| formula | system | method | remark | result |
|---|---|---|---|---|
| aluminum nitride | vacancy–H defect pair (v_Al–H_i), defect charge 0, Cs point symmetry | DFT (r2SCAN) | the ground state's spin is unsure | H–N bond length at the defect 1.026 Å; H···A distance (A = nearest acceptor faced by the defect H, here N) 2.507 Å; total spin moment m_spin 2 μB |
| germanium | N–H defect pair (N_Ge–H_i), C3v-symmetric defect of charge 0, computed at the measured unit-cell dimensions | hybrid DFT (HSE06) | - | H-N bond distance at the defect in the 64-site cell with one k-point 1.052 Å |